Computed values

## Hf3ScAs2 (space group P-4m2)
DFT-LDA results
remark: doubtful: it includes the strain energy of another functional's geometry
formation energy: -0.80 eV/atom

## TaNiSi3 (space group Cmmm)
HSE results
formation energy: -0.21 eV/atom

## Fe2AgIn3 (space group P4/mmm)
r²SCAN results
remark: doubtful: it includes the strain energy of another functional's geometry
formation energy: 0.27 eV/atom

## NaMg3CdP3 (space group Pmm2)
DFT-LDA results
remark: doubtful: it includes the strain energy of another functional's geometry
formation energy: -0.44 eV/atom